compound  case  method  remark  ⟨d(Hf-O)⟩ to the surface before the kick [Å]  ⟨d(Cl-Hf)⟩ to the surface before the kick [Å]  mean hafnium-chlorine bond length within the group before the kick [Å]  net charge of the group from Bader analysis before the impulse [e]  net atomic charge from Bader analysis of the Hf atom about to be kicked [e]  avg. Bader charge (bonded Hf neighbors, pre-kick) [e]
amorphous HfO2 with 6.7 OH per 100 Å², then with 6.7 OH per 100 Å² replaced by Cl  recoil ejection of HfCl4 from the surface, whole-group outward normal kick of HfCl4 (shared ligands counted), surface bonds 2 Hf-O + 4 Cl-Hf, Hf depth 2.37 Å below the highest atom, 1.19 nm² cell at 0 K  DFT-r2SCAN  a learned potential made the glass  1.97  2.63  2.54  -0.12  2.48  2.54